Simulation summary

Q: What does TASK on r²SCAN geometries give for ZnO (P63mc) with Lu on 2.78% of the Zn sites (1.2×10²¹ cm⁻³) (periodic array of neutral dopants, at the undoped r2SCAN lattice, no spin-orbit coupling) (remark: not checked against measurements)?
A: The band velocity relative to the undoped band's (corrected for the array's band folding, at the Fermi surface) is 1, the spectral weight kept by the unfolded band (at the Fermi surface) is 98 %, the share of the band on Lu (at the Fermi surface) is 1.3 % and the share of the band on the replaced atom before doping (at the Fermi surface) is 1.2 %.

Task: estimate the LAK on r²SCAN geometries result for GaAs (F-43m) with Si on 3.12% of the As sites (6.9×10²⁰ cm⁻³) (periodic array of neutral dopants, at the undoped r2SCAN lattice, no spin-orbit coupling) (remark: not checked against measurements).
Answer: band velocity relative to the undoped band's (corrected for the array's band folding, at the Fermi surface) 1, spectral weight kept by the unfolded band (at the Fermi surface) 92 %, share of the band on Si (at the Fermi surface) 4.5 % and share of the band on the replaced atom before doping (at the Fermi surface) 2.2 %

Q: What does r²SCAN give for Fd-3m Si with [Ga_Si] = 1.5×10²¹ cm⁻³ (3.12% of lattice sites) (periodic array of neutral dopants, at the undoped r2SCAN lattice, no spin-orbit coupling) (remark: not checked against measurements)?
A: The band velocity relative to the undoped band's (corrected for the array's band folding, at the Fermi surface) is 1.01, the spectral weight kept by the unfolded band (at the Fermi surface) is 80 %, the share of the band on Ga (at the Fermi surface) is 11 % and the share of the band on the replaced atom before doping (at the Fermi surface) is 3.1 %.

Task: estimate the TASK on r²SCAN geometries result for Si$_{3}$Ge (P-4m2) doped with boron to 7.5×10²⁰ cm⁻³ (6.25% of the germanium sites) (ordered alloy, periodic array of neutral dopants, at the undoped r2SCAN lattice, no spin-orbit coupling) (remark: not checked against measurements).
Answer: band velocity relative to the undoped band's (corrected for the array's band folding, at the Fermi surface) 0.99, spectral weight kept by the unfolded band (at the Fermi surface) 98 %, share of the band on B (at the Fermi surface) 1.9 % and share of the band on the replaced atom before doping (at the Fermi surface) 2.2 %

Task: estimate the r²SCAN result for InGaZnO4 (R3m) with Al on 11.1% of the Zn sites (1.4×10²¹ cm⁻³) (crystal with Ga and Zn in separate layers, periodic array of neutral dopants, at the undoped r2SCAN lattice, no spin-orbit coupling) (remark: not checked against measurements).
Answer: band velocity relative to the undoped band's (corrected for the array's band folding, at the Fermi surface) 1, spectral weight kept by the unfolded band (at the Fermi surface) 99 %, share of the band on Al (at the Fermi surface) 0.4 % and share of the band on the replaced atom before doping (at the Fermi surface) 0.8 %

Task: estimate the TASK on r²SCAN geometries result for SnO$_{2}$ (P42/mnm) at a substitutional Ta doping level of 5.7×10²⁰/cm³ (2.08% of Sn positions) (periodic array of neutral dopants, at the undoped r2SCAN lattice, no spin-orbit coupling) (remark: not checked against measurements).
Answer: band velocity relative to the undoped band's (corrected for the array's band folding, at the Fermi surface) 0.98, spectral weight kept by the unfolded band (at the Fermi surface) 98 %, share of the band on Ta (at the Fermi surface) 0.4 % and share of the band on the replaced atom before doping (at the Fermi surface) 1.2 %

Task: estimate the TASK on r²SCAN geometries result for SiGe (F-43m) with B on 1.56% of the Si sites (3.7×10²⁰ cm⁻³) (ordered alloy, periodic array of neutral dopants, at the undoped r2SCAN lattice, no spin-orbit coupling) (remark: not checked against measurements).
Answer: band velocity relative to the undoped band's (corrected for the array's band folding, at the Fermi surface) 1, spectral weight kept by the unfolded band (at the Fermi surface) 99 %, share of the band on B (at the Fermi surface) 1.0 % and share of the band on the replaced atom before doping (at the Fermi surface) 0.6 %

Task: estimate the LAK on r²SCAN geometries result for SnO2 (P42/mnm) with Si on 4.17% of the Sn sites (1.1×10²¹ cm⁻³) (periodic array of neutral dopants, at the undoped r2SCAN lattice, no spin-orbit coupling) (remark: not checked against measurements).
Answer: band velocity relative to the undoped band's (corrected for the array's band folding, conduction band, at the level that one electron per dopant would reach) 0.99, spectral weight kept by the unfolded band (conduction band, at the level that one electron per dopant would reach) 99 %, share of the band on Si (conduction band, at the level that one electron per dopant would reach) 0.9 % and share of the band on the replaced atom before doping (conduction band, at the level that one electron per dopant would reach) 2.3 %

Task: estimate the HSE06 on r²SCAN geometries result for Ga-site-doped GaN (P63mc, [Be]/([Be]+[Ga]) = 2.78%, N_Be = 1.2×10²¹ cm⁻³) (periodic array of neutral dopants, at the undoped r2SCAN lattice, no spin-orbit coupling) (remark: not checked against measurements).
Answer: band velocity relative to the undoped band's (corrected for the array's band folding, at the Fermi surface) 1.06, spectral weight kept by the unfolded band (at the Fermi surface) 90 %, share of the band on Be (at the Fermi surface) 0.6 % and share of the band on the replaced atom before doping (at the Fermi surface) 0.6 %

Task: estimate the HSE06 on r²SCAN+rVV10 geometries result for 2H-WSe$_{2}$ (P63/mmc) with a substitutional Ta_W density of 6.7×10²⁰ cm⁻³ (4.17% of the W sublattice) (bulk layered crystal, periodic array of neutral dopants, at the undoped r2SCAN+rVV10 lattice, no spin-orbit coupling) (remark: not checked against measurements).
Answer: band velocity relative to the undoped band's (corrected for the array's band folding, at the Fermi surface) 0.99, spectral weight kept by the unfolded band (at the Fermi surface) 85 %, share of the band on Ta (at the Fermi surface) 6.0 % and share of the band on the replaced atom before doping (at the Fermi surface) 3.1 %

Task: estimate the r²SCAN result for β-Ga$_{2}$O$_{3}$:Zr (C2/m) with [Zr] = 3.2×10²¹ cm⁻³ (8.33% of the Ga sites) (periodic array of neutral dopants, site beside 6 O, at the undoped r2SCAN lattice, no spin-orbit coupling) (remark: not checked against measurements; the mass is rough, as the band is strongly mixed).
Answer: band velocity relative to the undoped band's (corrected for the array's band folding, at the Fermi surface) 0.79

Q: What does r²SCAN give for Si (Fd-3m) with In on 3.12% of the Si sites (1.5×10²¹ cm⁻³) (periodic array of neutral dopants, at the undoped r2SCAN lattice, no spin-orbit coupling) (remark: not checked against measurements; the mass is rough, as the band is strongly mixed)?
A: The band velocity relative to the undoped band's (corrected for the array's band folding, at the Fermi surface) is 0.99.

Task: estimate the LAK on r²SCAN geometries result for heavily phosphorus-doped 3C-SiC (F-43m, doping concentration 3.0×10²¹ cm⁻³, 6.25% C-site substitution) (periodic array of neutral dopants, at the undoped r2SCAN lattice, no spin-orbit coupling) (remark: not checked against measurements).
Answer: band velocity relative to the undoped band's (corrected for the array's band folding, at the Fermi surface) 1.02, spectral weight kept by the unfolded band (at the Fermi surface) 86 %, share of the band on P (at the Fermi surface) 5.5 % and share of the band on the replaced atom before doping (at the Fermi surface) 1.4 %

Q: What does LAK on r²SCAN geometries give for Zn-site-doped ZnO (P63mc, [Cd]/([Cd]+[Zn]) = 6.25%, N_Cd = 2.6×10²¹ cm⁻³) (periodic array of neutral dopants, at the undoped r2SCAN lattice, no spin-orbit coupling) (remark: not checked against measurements)?
A: The band velocity relative to the undoped band's (corrected for the array's band folding, conduction band, at the level that one electron per dopant would reach) is 0.99, the spectral weight kept by the unfolded band (conduction band, at the level that one electron per dopant would reach) is 97 %, the share of the band on Cd (conduction band, at the level that one electron per dopant would reach) is 6.8 % and the share of the band on the replaced atom before doping (conduction band, at the level that one electron per dopant would reach) is 2.7 %.

Q: What does TASK on r²SCAN geometries give for the Ia-3 phase of In$_{2}$O$_{3}$ in which niobium substitutes for 6.25% of the indium atoms (1.9×10²¹ dopants per cm³) (periodic array of neutral dopants, site beside 6 O, at the undoped r2SCAN lattice, site symmetry 2, no spin-orbit coupling) (remark: not checked against measurements; another form is close in energy, and other methods may prefer it; the mass is rough, as the band is strongly mixed)?
A: The band velocity relative to the undoped band's (corrected for the array's band folding, at the Fermi surface) is 0.79.

Task: estimate the LAK on r²SCAN geometries result for Ge (Fd-3m) with Sn on 0.781% of the Ge sites (3.4×10²⁰ cm⁻³) (periodic array of neutral dopants, at the undoped r2SCAN lattice, no spin-orbit coupling, conduction band edge taken at L) (remark: not checked against measurements).
Answer: band velocity relative to the undoped band's (corrected for the array's band folding, conduction band, at the level that one electron per dopant would reach) 1, spectral weight kept by the unfolded band (conduction band, at the level that one electron per dopant would reach) 99 %, share of the band on Sn (conduction band, at the level that one electron per dopant would reach) 0.4 % and share of the band on the replaced atom before doping (conduction band, at the level that one electron per dopant would reach) 0.8 %

Task: estimate the TASK on r²SCAN geometries result for InAs (F-43m) with Si on 1.56% of the In sites (2.8×10²⁰ cm⁻³) (periodic array of neutral dopants, at the undoped r2SCAN+rVV10 lattice, no spin-orbit coupling) (remark: not checked against measurements).
Answer: band velocity relative to the undoped band's (corrected for the array's band folding, at the Fermi surface) 0.99, spectral weight kept by the unfolded band (at the Fermi surface) 93 %, share of the band on Si (at the Fermi surface) 3.5 % and share of the band on the replaced atom before doping (at the Fermi surface) 0.9 %

Q: What does HSE06 on r²SCAN geometries give for InGaZnO4 (R3m) with W on 25% of the Zn sites (3.1×10²¹ cm⁻³) (crystal with Ga and Zn in separate layers, periodic array of neutral dopants, at the undoped r2SCAN lattice, site symmetry m, no spin-orbit coupling) (remark: not checked against measurements; another form is close in energy, and other methods may prefer it)?
A: The band velocity relative to the undoped band's (corrected for the array's band folding, at the Fermi surface) is 0.92, the spectral weight kept by the unfolded band (at the Fermi surface) is 84 %, the share of the band on W (at the Fermi surface) is 8.7 % and the share of the band on the replaced atom before doping (at the Fermi surface) is 2.0 %.

Task: estimate the r²SCAN result for F-43m InP with [S_P] = 1.2×10²¹ cm⁻³ (6.25% of P sites) (periodic array of neutral dopants, at the undoped r2SCAN+rVV10 lattice, no spin-orbit coupling) (remark: not checked against measurements).
Answer: band velocity relative to the undoped band's (corrected for the array's band folding, at the Fermi surface) 1, spectral weight kept by the unfolded band (at the Fermi surface) 79 %, share of the band on S (at the Fermi surface) 5.3 % and share of the band on the replaced atom before doping (at the Fermi surface) 2.6 %

Task: estimate the LAK on r²SCAN geometries result for Ia-3 In$_{2}$O$_{3}$ with 9.5×10²⁰ Ta atoms/cm³ occupying 3.12% of the In positions (periodic array of neutral dopants, site beside 6 O, at the undoped r2SCAN lattice, site symmetry 2, no spin-orbit coupling) (remark: not checked against measurements; another form is close in energy, and other methods may prefer it).
Answer: band velocity relative to the undoped band's (corrected for the array's band folding, at the Fermi surface) 0.92, spectral weight kept by the unfolded band (at the Fermi surface) 91 %, share of the band on Ta (at the Fermi surface) 4.2 % and share of the band on the replaced atom before doping (at the Fermi surface) 1.7 %

Task: estimate the LAK on r²SCAN geometries result for SiGe (space group F-43m) doped with 3.7×10²⁰ cm⁻³ C occupying 1.56% of the Si sublattice (ordered alloy, periodic array of neutral dopants, at the undoped r2SCAN lattice, no spin-orbit coupling) (remark: not checked against measurements).
Answer: band velocity relative to the undoped band's (corrected for the array's band folding, conduction band, at the level that one electron per dopant would reach) 0.95, spectral weight kept by the unfolded band (conduction band, at the level that one electron per dopant would reach) 68 %, share of the band on C (conduction band, at the level that one electron per dopant would reach) 5.9 % and share of the band on the replaced atom before doping (conduction band, at the level that one electron per dopant would reach) 0.7 %

Q: What does HSE06 on r²SCAN geometries give for Zn-site-doped ZnO (P63mc, [Sc]/([Sc]+[Zn]) = 6.25%, N_Sc = 2.6×10²¹ cm⁻³) (periodic array of neutral dopants, at the undoped r2SCAN lattice, no spin-orbit coupling) (remark: not checked against measurements)?
A: The band velocity relative to the undoped band's (corrected for the array's band folding, at the Fermi surface) is 1.02, the spectral weight kept by the unfolded band (at the Fermi surface) is 97 %, the share of the band on Sc (at the Fermi surface) is 2.3 % and the share of the band on the replaced atom before doping (at the Fermi surface) is 2.7 %.

Task: estimate the TASK on r²SCAN+rVV10 geometries result for 2H-WSe$_{2}$ (P63/mmc) with a substitutional Ta_W density of 5.0×10²⁰ cm⁻³ (3.12% of the W sublattice) (bulk layered crystal, periodic array of neutral dopants, at the undoped r2SCAN+rVV10 lattice, no spin-orbit coupling) (remark: not checked against measurements).
Answer: band velocity relative to the undoped band's (corrected for the array's band folding, at the Fermi surface) 0.97, spectral weight kept by the unfolded band (at the Fermi surface) 76 %, share of the band on Ta (at the Fermi surface) 6.3 % and share of the band on the replaced atom before doping (at the Fermi surface) 2.3 %

Task: estimate the TASK on r²SCAN geometries result for GaAs (F-43m) with Se on 3.12% of the As sites (6.9×10²⁰ cm⁻³) (periodic array of neutral dopants, at the undoped r2SCAN lattice, no spin-orbit coupling) (remark: not checked against measurements).
Answer: band velocity relative to the undoped band's (corrected for the array's band folding, at the Fermi surface) 0.97, spectral weight kept by the unfolded band (at the Fermi surface) 87 %, share of the band on Se (at the Fermi surface) 3.7 % and share of the band on the replaced atom before doping (at the Fermi surface) 1.2 %

Q: What does LAK on r²SCAN geometries give for O-site-doped ZnO (P63mc, [F]/([F]+[O]) = 6.25%, N_F = 2.6×10²¹ cm⁻³) (periodic array of neutral dopants, at the undoped r2SCAN lattice, no spin-orbit coupling) (remark: not checked against measurements)?
A: The band velocity relative to the undoped band's (corrected for the array's band folding, at the Fermi surface) is 0.98, the spectral weight kept by the unfolded band (at the Fermi surface) is 96 %, the share of the band on F (at the Fermi surface) is 2.6 % and the share of the band on the replaced atom before doping (at the Fermi surface) is 3.5 %.

Q: What does r²SCAN give for the P6₃mc phase of GaN with 1.39% of its gallium atoms replaced by germanium (6.1×10²⁰ cm⁻³) (periodic array of neutral dopants, at the undoped r2SCAN lattice, no spin-orbit coupling) (remark: not checked against measurements)?
A: The band velocity relative to the undoped band's (corrected for the array's band folding, at the Fermi surface) is 1, the spectral weight kept by the unfolded band (at the Fermi surface) is 98 %, the share of the band on Ge (at the Fermi surface) is 1.4 % and the share of the band on the replaced atom before doping (at the Fermi surface) is 0.5 %.

Q: What does HSE06 on r²SCAN geometries give for Ge:Si (Fd-3m, [Si] = 3.4×10²⁰ cm⁻³, 0.781% of Ge sites) (periodic array of neutral dopants, at the undoped r2SCAN lattice, no spin-orbit coupling, conduction band edge taken at L) (remark: not checked against measurements)?
A: The band velocity relative to the undoped band's (corrected for the array's band folding, conduction band, at the level that one electron per dopant would reach) is 1, the spectral weight kept by the unfolded band (conduction band, at the level that one electron per dopant would reach) is 100 %, the share of the band on Si (conduction band, at the level that one electron per dopant would reach) is 0.6 % and the share of the band on the replaced atom before doping (conduction band, at the level that one electron per dopant would reach) is 0.8 %.

Task: estimate the LAK on r²SCAN geometries result for C2/m β-Ga$_{2}$O$_{3}$ with 1.67% F substitution on the O sublattice (9.5×10²⁰ dopants/cm³) (periodic array of neutral dopants, site beside 3 Ga (1 of them tetrahedral), at the undoped r2SCAN lattice, site symmetry m, no spin-orbit coupling) (remark: not checked against measurements; another form is close in energy, and other methods may prefer it).
Answer: band velocity relative to the undoped band's (corrected for the array's band folding, at the Fermi surface) 1, spectral weight kept by the unfolded band (at the Fermi surface) 98 %, share of the band on F (at the Fermi surface) 0.7 % and share of the band on the replaced atom before doping (at the Fermi surface) 0.8 %

Q: What does LAK on r²SCAN geometries give for SiGe (space group F-43m) doped with 7.3×10²⁰ cm⁻³ Sb occupying 3.12% of the Si sublattice (ordered alloy, periodic array of neutral dopants, at the undoped r2SCAN lattice, no spin-orbit coupling) (remark: not checked against measurements)?
A: The band velocity relative to the undoped band's (corrected for the array's band folding, at the Fermi surface) is 0.98, the spectral weight kept by the unfolded band (at the Fermi surface) is 91 %, the share of the band on Sb (at the Fermi surface) is 6.0 % and the share of the band on the replaced atom before doping (at the Fermi surface) is 1.5 %.

Q: What does TASK on r²SCAN geometries give for InP (space group F-43m) doped with 6.1×10²⁰ cm⁻³ Te occupying 3.12% of the P sublattice (periodic array of neutral dopants, at the undoped r2SCAN+rVV10 lattice, no spin-orbit coupling) (remark: not checked against measurements)?
A: The band velocity relative to the undoped band's (corrected for the array's band folding, at the Fermi surface) is 1, the spectral weight kept by the unfolded band (at the Fermi surface) is 99 %, the share of the band on Te (at the Fermi surface) is 1.6 % and the share of the band on the replaced atom before doping (at the Fermi surface) is 1.4 %.

Q: What does HSE06 on r²SCAN geometries give for crystalline InGaZnO$_{4}$ (R3m) at a substitutional W doping level of 3.1×10²¹/cm³ (In-site fraction 25%) (crystal with Ga and Zn in separate layers, periodic array of neutral dopants, at the undoped r2SCAN lattice, no spin-orbit coupling) (remark: not checked against measurements; dopant states pin the Fermi level, so the carrier count is an estimate)?
A: The band velocity relative to the undoped band's (corrected for the array's band folding, conduction band, at the level that one electron per dopant would reach) is 0.97, the spectral weight kept by the unfolded band (conduction band, at the level that one electron per dopant would reach) is 94 %, the share of the band on W (conduction band, at the level that one electron per dopant would reach) is 2.7 % and the share of the band on the replaced atom before doping (conduction band, at the level that one electron per dopant would reach) is 5.7 %.

Task: estimate the LAK on r²SCAN geometries result for Si (Fd-3m) with Sb on 1.85% of the Si sites (9.2×10²⁰ cm⁻³) (periodic array of neutral dopants, at the undoped r2SCAN lattice, no spin-orbit coupling) (remark: not checked against measurements).
Answer: band velocity relative to the undoped band's (corrected for the array's band folding, at the Fermi surface) 1, spectral weight kept by the unfolded band (at the Fermi surface) 98 %, share of the band on Sb (at the Fermi surface) 5.6 % and share of the band on the replaced atom before doping (at the Fermi surface) 1.9 %